Calculated properties

Within r2SCAN molecular dynamics, one impact of a neutral 35 eV Ar atom on rearranged form of bare β-Si3N4(0001) (incident along the normal, aimed at a point 0.1 Å from the middle of the widest gap between the top atoms, on a line that passes 0.24 Å from N 1.7 Å below the top and 1.54 Å from Si 1.9 Å below the top, slab at 0 K) (remark: one trajectory, not a mean) is found to have a greatest depth of the Ar (below the host's highest atom, negative above it) of 1.52 Å, a closest approach of the projectile to any N atom of 1.62 Å, a closest approach of the projectile to any Si atom of 1.80 Å, a greatest recoil energy of any of the slab's Si atoms of 3.26 eV and a greatest recoil energy of any of the slab's N atoms of 13.41 eV.